DD-r2SCANH with spin-orbit coupling run on cation-ordered orthorhombic zinc titanium nitride finished: excess of the least direct gap over the band gap by DD-r2SCANH = 0.41 eV
DD-r2SCANH with spin-orbit coupling run on ScGaO₃ (P6₃cm) finished: excess of the least direct gap over the band gap by DD-r2SCANH = 0.12 eV
r2SCAN+rVV10 run on MgGa2SnN4 (Pmn21) finished: density = 5.62 g/cm³, cohesive energy = 4.43 eV/atom
r²SCAN run on thorium nitride fluoride (R3̄m) finished: density = 9.34 g/cm³, energy above competing phases = -121 meV/atom, cohesive energy = 7.00 eV/atom